Computed values

When the gas-phase reaction Cu(iPr-amd) → CuH + CH3CH(CH3)NC(CH3)NC(CH3)CH3 (iPr-amd: N,N'-diisopropylacetamidinate) is calculated with CCSD(T)//PBE0-D3(BJ) (remark: the same calculation in ωB97M-V missed its lab check on main-group barriers; the saddle lies below the separated products), the transition-state enthalpy relative to reactants at 298 K, one step is 54.0 kJ mol⁻¹.
When the formation of the YCl2(CO)⁺/Cl⁻ ion pair in electron collisions with free YCl3(CO) molecules is calculated with CCSD(T)//ωB97X-D3(BJ) (remark: not checked against measurements), the 0 K thermochemical threshold energy is 8.11 eV.
When the gas-phase reaction V(OMe)4 + NH3 → V(NH2)(OMe)3 + MeOH is calculated with transition-state theory on PBE0-D3(BJ) (remark: not checked against measurements; the barrier from the reactants' complex may be much higher), the log10 of the pseudo-first-order rate coefficient (s⁻¹) at 200 °C under 100 Pa of the co-reactant is -3.7, the log10 of the pseudo-first-order rate coefficient (s⁻¹) at 300 °C under 100 Pa of the co-reactant is -2.6 and the log10 of the pseudo-first-order rate coefficient (s⁻¹) at 400 °C under 100 Pa of the co-reactant is -1.8.
We ran B3LYP-D4/C-PCM on the first intermediate in the aqueous cleavage of the Si-N bond of Si(NH2)2(OH)-NHSiH3 (a cluster model of silicon nitride) by water (helped by NH3) (3 further explicit waters, etchant at 1 mol/L, associative path; at this point: adduct) and found that its interatomic distance r(Si-N) for the bond to the departing group is 1.761 Å.
We ran LAK on Sr3In11 [Immm] (r2SCAN structure, axes a < b < c) and found that its vF (Fermi-surface average) is 8.17 ×10⁵ m/s.
When cleavage of iodine from surface-bound SiI3N(CH3)2, with SiI2N(CH3)2 and I both staying adsorbed, on tetragonal WSi2(112) terminated by silicon is calculated with harmonic transition-state theory on RPBE//rev-vdW-DF2 (remark: the reactant is unbound in this method, so this means little), the log10 of the rate constant of the forward reaction in s⁻¹ at 200 °C is 10.1, the log10 of the rate constant of the forward reaction in s⁻¹ at 300 °C is 10.6 and the log10 of the rate constant of the forward reaction in s⁻¹ at 400 °C is 10.9.
We ran ωB97M-V//ωB97X-D3(BJ) on gaseous RuBr2(CO) (name: dibromo(carbonyl)ruthenium) and found that its Br 4p character of the vertically ionized orbital is 54 %, its Ru 4d character of the vertically ionized orbital is 40 % and its RMS radius of the vertically ionized orbital is 2.2 Å.
We ran harmonic transition-state theory on r²SCAN+rVV10//rev-vdW-DF2 on *CH3C(CH3)NC → *CH3C(CH2)NC + *H on the Ni/Si-terminated NiSi(111) facet (remark: the same calculation in rev-vdW-DF2 missed its lab check on barriers; the surface itself rearranges) and found that its common logarithm of the rate constant of the back reaction in s⁻¹ per site, at 300 °C and unit coverages is -3.5.
When interstitial Zn (Zn(i)) in 4H-SiC (ground-state configuration along the migration path) is calculated with PBEsol (remark: a rival form or path lies close; not checked against measurements), the relaxation volume in charge state 0 is 15.0 Å3.
When a single gas-phase pair of neutral Ne atoms (lowest-lying state found, unrestricted orbitals) is calculated with scalar-relativistic r²SCAN, the ⟨S²⟩ at 1.4 Å is 0.00, the ⟨S²⟩ at 1.5 Å is 0.00, the ⟨S²⟩ at 1.6 Å is 0.00, the ⟨S²⟩ at 1.8 Å is 0.00, the ⟨S²⟩ at 2 Å is 0.00 and the ⟨S²⟩ at 2.2 Å is 0.00.
When a substitutional Ta atom in the top layer of Pd(100) is calculated with rev-vdW-DF2, the vertical offset of Ta above the highest atoms of the clean substrate is -0.18 Å, the deviation of the tantalum atom from the regular lattice position is 0.18 Å, the shortest Ta–Pd distance is 2.61 Å, the Bader charge on Ta is 1.42 e and the maximum host-atom displacement Δr_max is 0.19 Å.
When gaseous ZnF2 (name: zinc difluoride) is calculated with ωB97M-V//ωB97X-D3(BJ), the zinc 4s content of the orbital containing the added electron in the relaxed negative ion is 62 %, the fluorine 2p content of the orbital containing the added electron in the relaxed negative ion is 14 %, the fraction of the relaxed anion's excess-electron orbital outside the occupied free-atom shells is 21 % and the √⟨r²⟩ of the excess-electron orbital at the anion's equilibrium structure is 1.9 Å.